Computed values

1. Nb<sub>3</sub>Si<sub>2</sub> (space group P4/mbm, tetragonal): OFR2 average DOS within approximately ±0.2 eV of the Fermi level 0.639 states/eV per atom
2. Ba<sub>2</sub>IrO<sub>6</sub> (space group Fm-3m, cubic): PBEsol average DOS within approximately ±0.2 eV of the Fermi level 0.567 states/eV per atom